DFT results

| crystal | symmetry | system | functional | remark | result | measured |
|---|---|---|---|---|---|---|
| IrCo₂Pt(1 0 0) slab | P4/nmm | 3.7-Å-thick slab | PBEsol | - | work function 5.25 eV | - |
| strontia(10-11) slab | P6₃/mmc | 6.0-Å-thick slab | N12-SX | - | theoretical energy band gap 2.99 eV | bulk SrO (rock-salt, Fm-3m): band gap 5.9 eV |
| Ba₂RhAuN | P4/mmm | - | HSE06 | - | B_0 63 GPa | - |
| YCuSi | P6₃/mmc | point defect Sc_Y, sublattice concentration 1/8 | MS1 | doubtful: it includes the strain energy of another functional's geometry | substitution energy 0.41 eV | - |
| Ta₂NbGa₂ | P4/mbm | - | BEEF-vdW | - | DOS near E_F (about ±0.2 eV) 0.348 states/eV per atom | - |
| BeZn₄S₅(1 0 0) slab | I-4m2 | 5.6-Å-thick slab | HSE06 | doubtful: it includes the strain energy of another functional's geometry | surface energy γ 0.53 J/m² | - |
| Ta₂CN | Cmc2₁ | point defect B_N, sublattice concentration 1/8 | r2SCAN | - | DOS near E_F (about ±0.4 eV) 0.568 states/eV per atom | - |
| Ca₂SnSiO₆ | C2/m | - | r2SCAN | doubtful: the cell and its end members may not have kept one structure | enthalpy of mixing ΔH_mix from the Cmcm end members CaSnO₃ and CaSiO₃ 47.23 meV atom⁻¹ | - |
| RbLiBr2 | P4/nmm | - | r2SCAN | - | CBM effective mass 0.38 mₑ | - |
| Sc5Te3 | P63/mcm | - | r2SCAN+rVV10 | - | DOS near E_F (about ±0.4 eV) 0.792 states/eV per atom | - |
| Ga₄AlN₃P₂(1 0 0) slab | C2 | 3.8-Å-thick slab | PBEsol+D3 | doubtful: it includes the strain energy of another functional's geometry | surface energy γ 1.79 J/m² | - |
| WRh₅ | Amm2 | - | r2SCAN+SOC | - | DOS near E_F (about ±0.2 eV) 0.973 states/eV per atom | - |
| Pb₂CdSeTe₂(1 1 0) slab | C2/m | 8.3-Å-thick slab | HSE06 | - | ionisation energy 5.09 eV | - |
| BaPdInSn₂(1 0 0) slab | I4mm | 7.3-Å-thick slab | r2SCAN+SOC | - | work function 3.68 eV | - |
| V2Al3 | C2/m | neutral Al-on-V antisite, 30-atom cell, V-rich | mBEEF | doubtful: it includes the strain energy of another functional's geometry | E_form 1.14 eV | - |
| barium tin oxide(0 1 0) slab | C2/c | 10.4-Å-thick slab | PBEsol | - | surface energy γ 0.91 J/m² | - |
| RbLiCl2 | P4/nmm | (100) surface, 4.7 Å film | r2SCAN | - | CBM depth below vacuum 1.08 eV | - |
| ZrTi₃Te₈ | - | point defect As_Te (next to 3 Ti) in a sheet, sublattice concentration 1/24 | PBEsol | doubtful | work function 4.99 eV | - |
| AuGaTe2 | Ibam | sheet, 1 layer | r2SCAN+D3(BJ) | - | E_f -0.13 eV/atom | - |
| YbAl3B4O12 | R32 | neutral B vacancy (site 1 of 2), 40-atom cell, from the pure elements | SCAN | doubtful: it includes the strain energy of another functional's geometry | E_form 11.62 eV | - |
| TiNi₄Al₅ | P4/mmm | - | PET-OMat-S (machine-learned potential) | - | volume 12.8 Å3/atom | - |
| strontium orthosilicate(1 1 0) slab | P2₁/m | 7.7-Å-thick slab | HSE06 | - | surface energy γ 1.05 J/m² | - |
| Ag₂Cu₄O₇F | P1 | two dopants in close proximity | SevenNet-0 (machine-learned potential) | - | defect pairing energy (negative when pairing is favourable) -0.104 eV | - |
| Cd₂GeSiP₄ | I-4 | - | evGW0@r2SCAN | - | theoretical energy band gap 2.05 eV | - |
| MoSiC2 | R3m | neutral Mo interstitial, 32-atom cell, from the pure elements | PBEsol | doubtful: a reported test of magnetic order or of stability may not show what is said of it | E_form 1.60 eV | - |
| Cu₃Sc₂InO₆ | C2/m | - | PBEsol | doubtful | orientationally averaged effective hole mass (harmonic average) 2.574 mₑ | - |
| YZr₂N₃(11-20) slab | P-3m1 | 9.8-Å-thick slab | PBEsol | - | work function 2.62 eV | - |
| Nb3Cr | Fm-3m | - | PET-OMat-S (machine-learned potential) | - | volume 16.6 Å3/atom | - |
| NiAs-type niobium monosulfide | - | - | HSE06 | - | DOS near E_F (about ±0.2 eV) 0.537 states/eV per atom; average Fermi velocity 6.933 10⁵ m/s | - |
| MnGaGe | P4/nmm | point defect Ni_Ge, sublattice concentration 1/8 | PBEsol+DMFT | - | largest screened d-shell local moment in the paramagnetic phase 2.109 μB; max. instantaneous d moment 2.685 μB | - |
| AcAt₃(0001) slab | P6₃/m | 7.4-Å-thick slab | PBEsol | - | surface energy γ 0.30 J/m² | - |
| Ti₄In₂CO | P-3m1 | point defect B_C, sublattice concentration 1/4 | PBEsol+DMFT | - | largest screened d-shell local moment in the paramagnetic phase 0.239 μB; max. instantaneous d moment 1.627 μB | - |